Simulation summary

According to r²SCAN, an In atom (bonded to 6 O; 3.42 Å from the defect) at an O vacancy holding two H (charge +2; as one H on metal and a hydroxyl; the missing O was bonded to 2 Ga and 1 Zn; nearest metals Ga at 1.9 Å, Ga at 1.9 Å, Zn at 2.6 Å, In at 3.6 Å and Ga at 3.8 Å) in InGaZnO4 (amorphous, low density, 5.24 g/cm³) (remark: not checked against measurements; a learned potential made the glass; without the cell's charged background, about 0.2 eV higher per unit of positive charge; with the core hole its sign may differ) has an In 1s binding energy shift in the initial-state approximation, relative to the In mean in the pristine film of -0.27 eV and a change in the atom's initial-state In 1s binding energy on introducing the defect of 0.13 eV.